First-principles data

r2SCAN predicts that tetragonal Au2RhY (space group I-4m2, No. 119) has a mean imaginary dielectric constant ε₂ due to interband transitions at wavelengths of 800 to 2500 nm of 17.

r2SCAN+rVV10 predicts that tetragonal SnLaTe (space group I4/mmm, No. 139) has a mean imaginary dielectric constant ε₂ due to interband transitions at wavelengths of 800 to 2500 nm of 11.

r2SCAN gives monoclinic Au4CuCa (space group C2/m, No. 12) a mean imaginary dielectric constant ε₂ due to interband transitions at wavelengths of 800 to 2500 nm of 41.

r2SCAN predicts that tetragonal Ga2Ni3Nb (space group P4/mmm, No. 123) has a mean imaginary dielectric constant ε₂ due to interband transitions at wavelengths of 800 to 2500 nm of 22.

r2SCAN gives Sr2Ir12Si7 (space group P-6) a mean imaginary dielectric constant ε₂ due to interband transitions at wavelengths of 800 to 2500 nm of 37.

r2SCAN gives tetragonal Ir4HfLa2Si3 (space group P-4m2, No. 115) a mean imaginary dielectric constant ε₂ due to interband transitions at wavelengths of 800 to 2500 nm of 25.

r2SCAN predicts that La3Ir2Cu2Si4 (space group Immm) has a mean imaginary dielectric constant ε₂ due to interband transitions at wavelengths of 800 to 2500 nm of 23.

r2SCAN gives YRh3Si2 (space group Imma) a mean imaginary dielectric constant ε₂ due to interband transitions at wavelengths of 800 to 2500 nm of 34.

r2SCAN predicts that hexagonal CrHf2B6 (space group P6/mmm, No. 191) has a mean imaginary dielectric constant ε₂ due to interband transitions at wavelengths of 800 to 2500 nm of 36.

r2SCAN gives orthorhombic IrTaY (space group Imma, No. 74) a mean imaginary dielectric constant ε₂ due to interband transitions at wavelengths of 800 to 2500 nm of 32.

r2SCAN predicts that orthorhombic RhLaAs2 (space group Cmcm, No. 63) has a mean imaginary dielectric constant ε₂ due to interband transitions at wavelengths of 800 to 2500 nm of 25.

r2SCAN gives hexagonal Re2N (space group P6_3/mmc, No. 194) a mean imaginary dielectric constant ε₂ due to interband transitions at wavelengths of 800 to 2500 nm of 21.